Computed values

Sr2ZrSnO6 [P4/mmm]
functional: DFT (r2SCAN)
remark: doubtful: it includes the strain energy of another functional's geometry
ΔHf: -3.0 eV atom⁻¹

LaBiSc2O6 [P3m1, trigonal]
functional: DFT (PBE)
ΔHf: -2.7 eV atom⁻¹

Y2TaAsO8 [Cm, monoclinic]
functional: DFT (r2SCAN)
remark: doubtful: it includes the strain energy of another functional's geometry
ΔHf: -2.9 eV atom⁻¹

PdNi3Al4 [P4/mmm]
functional: PET-OMat-S (machine-learned potential)
ΔHf: -0.7 eV atom⁻¹

PbCaCd2O4 [P4/mmm, tetragonal]
functional: DFT (PBE)
ΔHf: -1.3 eV atom⁻¹

Sm2Mn3Si5 [Ibam, orthorhombic]
functional: DFT (PBE)
ΔHf: -0.6 eV atom⁻¹

CuSe [P4/nmm, tetragonal]
functional: PET-MAD-S 1.6 (machine-learned potential)
remark: doubtful: it includes the strain energy of another functional's geometry
ΔHf: -0.1 eV atom⁻¹
experiment: CuSe (α, P63/mmc): formation enthalpy -0.205 eV/atom (298.15 K, direct synthesis calorimetry)

Rb2LiOs2O6 [R-3, rhombohedral]
functional: DFT (PBE)
ΔHf: -1.2 eV atom⁻¹

Al2SeS [R3m, rhombohedral]
functional: r2SCAN+D3(BJ)
remark: doubtful: it includes the strain energy of another functional's geometry
ΔHf: -0.9 eV atom⁻¹

SnGe2O6 [C222, orthorhombic]
functional: DFT (PBE)
ΔHf: -1.4 eV atom⁻¹

ilmenite-type LiNbO3 [R-3, rhombohedral]
functional: DFT (PBE)
remark: doubtful: it includes the strain energy of another functional's geometry
ΔHf: -2.5 eV atom⁻¹
experiment: LiNbO3 (R3c): formation enthalpy -1338 kJ/mol

Ru2PtNi [P2/m, monoclinic]
functional: MACE-MPA-0 (machine-learned potential)
ΔHf: 0.1 eV atom⁻¹

Ga3AlPSb3 [P3m1]
functional: DFT (PBE)
ΔHf: -0.2 eV atom⁻¹

BiTaC2 [R3m, rhombohedral]
functional: r2SCAN+rVV10
ΔHf: 0.6 eV atom⁻¹

Ru5Ni [P-6m2, hexagonal]
functional: TPSS
ΔHf: 0.1 eV atom⁻¹

PtNi3HfSi [P3m1, trigonal]
functional: DFT (PBEsol)
ΔHf: -0.5 eV atom⁻¹

Co3PdSi8 [C2/m, monoclinic]
functional: DFT (LDA)
remark: doubtful: it includes the strain energy of another functional's geometry
ΔHf: -0.5 eV atom⁻¹

Sn5Zn2O7 [C2/m, monoclinic]
functional: WC
remark: doubtful: it includes the strain energy of another functional's geometry
ΔHf: -1.3 eV atom⁻¹

NbMo [Pm-3m, cubic]
functional: DFT (PBEsol)
ΔHf: -0.1 eV atom⁻¹

MnCl2, isolated sheet
functional: rVV10
remark: not the ground state
ΔHf: -1.2 eV atom⁻¹

Al2TaNbO8 [C2, monoclinic]
functional: MACE-MPA-0 (machine-learned potential)
remark: doubtful
ΔHf: -2.9 eV atom⁻¹

cubic perovskite PbZrO3, Pm-3m starting model
functional: DFT (LDA)
remark: doubtful: it includes the strain energy of another functional's geometry
ΔHf: -2.8 eV atom⁻¹

Zn3Ge3P4Br4 [Imm2, orthorhombic]
functional: DFT (PBE)
ΔHf: -0.1 eV atom⁻¹

Ag4GeSe2S2 [P-421m]
functional: DFT (PBEsol)
ΔHf: -0.1 eV atom⁻¹